Calculated properties

[ωB97X-D3(BJ)] gas-phase ligand exchange Cu(iPr-amd) + AlH(CH3)2 → CuH + Al(iPr-amd)(CH3)2, iPr-amd: N,N'-diisopropylacetamidinate: length of the newly formed Cu–H bond in the first product = 1.49 angstrom, Mayer bond order of the first product's new copper–hydrogen bond = 1.02, Hirshfeld charge q(Cu) in the first product = 0.20 e, new Al–N bond length in the second product = 1.94 angstrom, Mayer bond order of the second product's new aluminum–nitrogen bond = 1.30, Hirshfeld charge at the Al center of the second product = 0.47 e
[scalar-relativistic r2SCAN] an isolated pair of neutral Ar and Nb atoms, lowest electronic state found, relative to the separate atoms (remark: not checked against measurements): interaction energy ΔE_int at 0.6 Å = 785.0 eV, interaction energy ΔE_int at 0.7 Å = 487.5 eV, interaction energy ΔE_int at 0.8 Å = 310.1 eV, interaction energy ΔE_int at 0.9 Å = 197.6 eV, interaction energy ΔE_int at 1 Å = 128.1 eV, interaction energy ΔE_int at 1.1 Å = 85.67 eV
[r2SCAN+rVV10] TiO2 in the amorphous state, one H2O molecule, at one cell's bottleneck, centred 2.04 Å from the nearest atom of the undisturbed glass, closest contact H to O 1.59 Å (remark: a learned potential made the glass; for the intact gas, which may also react with the glass; the gas only turns or shifts at the saddle; a lower path may be missing): hopping distance for the barrier crossing = 0.3 angstrom, largest net host-atom displacement for the hop across the barrier = 0.4 angstrom, single-hop migration barrier from the shallower site (coarser settings) = 0.03 eV, migration energy E_m for that individual jump from its deeper side, computed with coarser settings = 0.76 eV
[scalar-relativistic LDA] single gas-phase pair of neutral V and Xe atoms, lowest electronic state found, classical scattering by the repulsive part of the potential, by centre-of-mass energy (remark: not checked against measurements): transport cross section at 100 eV = 4.77 Å², transport cross section at 300 eV = 2.90 Å², transport cross section at 1000 eV = 1.49 Å², transport cross section at 3000 eV = 0.770 Å²
[HSE06] missing O atom near the interface of an Al2O3 film on Al0.25Ga0.75N(0001), 3.2 Å into the amorphous Al2O3 from interface 2, the N face, (000-1), of Al0.25Ga0.75N against Al2O3, at a site bonded to 3 Al (remark: one site in one model; includes a wider rearrangement of the stack; not converged with the cell's size; a lower structure may be missing; this method missed its lab check): effective correlation energy U (negative for negative-U behavior), charge state +1 = 0.61 eV
[PBE0-D3(BJ)] gaseous Ge(NMe2)(OiPr)3: Ge-N internuclear separation (center-ligand) = 1.800 angstrom, Ge-O internuclear separation (center-ligand) = 1.758 angstrom, intrinsic atomic orbital charge on the central Ge = 1.56 e, QTAIM atomic charge q(Ge) at the central atom = 2.42 e
[optB88-vdW//rev-vdW-DF2] Mo(OH)Cl4(ads) → MoCl4(ads) + OH(ads) on Si-terminated t-MoSi2(112) (remark: this method puts whole depositions too far uphill): ΔE_r (each adsorbed species calculated separately) = -0.32 eV
[harmonic transition-state theory on r2SCAN+rVV10//rev-vdW-DF2] CH2CHCCH2(ads) → CH2CCHCH(ads) + H(ads) on the Rh(111) surface (remark: the same calculation in rev-vdW-DF2 missed its lab check on barriers; the slab's lower magnetic state isn't used): log10(k_1/s⁻¹), forward step, T = 200 °C = 10.3, log10(k_1/s⁻¹), forward step, T = 300 °C = 10.8, log10(k_1/s⁻¹), forward step, T = 400 °C = 11.1, lg(k_rev/s⁻¹) at 300 °C, site-normalised, unit coverages = 7.8
[r2SCAN] diamond cubic Si (No. 227), pair made of C on a lattice site and the H interstitial, charge 0, C3v symmetry, atom: the defect's H, with 1 C as neighbours: on-site force constant along the stiffest axis (all other atoms fixed) = 22.2 eV/Å², second-largest eigenvalue of the single-atom Hessian (all other atoms frozen) = 3.08 eV/Å², smallest eigenvalue of the on-site force-constant matrix with all other atoms held fixed = 3.07 eV/Å², harmonic zero-point energy difference (H minus D) = 75 meV
[ωB97M-V/SMD//B3LYP-D4] intermediate in the aqueous cleavage of the Si-N bond of Si(NH2)3-NH2 (a cluster model of silicon nitride) by H2O2 (keeping its O-O bond), 3 further explicit waters, etchant at 1 mol/L, associative path; at this point: adduct: Wiberg index of the scissile Si–N bond to the leaving group = 0.40, IAO charge on the central Si atom = 1.72 e, intrinsic atomic orbital (IAO) charge of the departing nitrogen = -0.76 e, Wiberg bond index of the newly formed Si–O bond = 0.51
[rev-vdW-DF2] Cl on S's site beside Cl on S's site across the layer in free-standing monolayer 2H-MoS2 (remark: such values missed their lab check): (2+/1+) thermodynamic transition level above the valence band edge = 0.14 eV, (2+/1+) thermodynamic transition level below the conduction band edge = 1.59 eV, position of the +2/+1 defect transition level relative to E_vac = -6.02 eV, (1+/0) thermodynamic transition level above the valence band edge = 1.03 eV, (1+/0) thermodynamic transition level below the conduction band edge = 0.70 eV, position of the +1/0 defect transition level relative to E_vac = -5.13 eV
[PBEsol ΔSCF on r2SCAN+rVV10 geometries] clean Ir(111) surface, C atom (bonded to 3 H and S) of intact adsorbed MeSH, coverage 0.98 per nm² (remark: not checked against measurements): core-level C 1s binding-energy shift (relative to C bonded to 3 H and S in gaseous MeSH, after adding the adsorbate-free surface's work function) = -1.22 eV
[r2SCAN+rVV10] shorted MIM structure with titanium-terminated TiN(111) plates and a (100)-oriented P42/nmc HfO2 dielectric, 8 cation planes thick, clamped to the polar phase's lattice, pseudocubic indices, fourfold axis in the plane along the polar phase's long axis, rock-salt TiN strained to fit the film, abrupt single-domain model (remark: not checked against measurements): zero-field surface-normal polarization of the local structure at mid-thickness (cubic fluorite taken as P = 0) = 0.1 μC/cm², electric flux density at the center of the film = 0.0 μC/cm², ε_zz at the film center (relative to bulk at the same in-plane lattice) = 0.1 %
[PBE0-D3(BJ)//ωB97X-D3(BJ)] CF3⁺ + As(CF3)2 + 2e⁻ fragmentation channel of gas-phase As(CF3)3 under electron impact (remark: not checked against measurements): thermochemical threshold at 0 K = 11.55 eV
[LAK on r2SCAN geometries] amorphous indium zinc oxide with an atomic In:Zn ratio of 1:1, H atom (neighbours Zn at 1.82 Å (which has 4 O), Zn at 1.82 Å (4 O); nearest O at 2.35 and 2.65 Å) at interstitial H (charge 0; as H on metal; nearest metals Zn at 1.8 Å, Zn at 1.8 Å, Zn at 2.9 Å, Zn at 3.1 Å and In at 3.6 Å) (remark: a learned potential made the glass; this form is never the stable one in HSE06): A_iso(¹H) = 708 MHz, ¹H hyperfine coupling tensor principal component (smallest in magnitude) = 706 MHz, ¹H A-tensor principal value (middle by absolute value) = 708 MHz, A_max(¹H) (hyperfine principal value of largest magnitude) = 709 MHz
[PBEsol + Boltzmann transport with a constant mean free path] Sc2Ni2In (No. 127), r2SCAN structure (remark: the same calculation in r2SCAN missed its lab check; so anisotropic that a polycrystal's value can lie far from the mean): initial slope dρ_H/dB of the ordinary Hall resistivity for B ∥ a at 295 K (negative if electron-like) = 0.389 ×10⁻¹⁰ m³/C, ordinary Hall coefficient R_0 in the low-field limit (T = 295 K, H ∥ c, negative for electrons) = -6.26 ×10⁻¹⁰ m³/C, ordinary R_H at 295 K (low-field limit, directional average, negative if electron-like) = -1.83 ×10⁻¹⁰ m³/C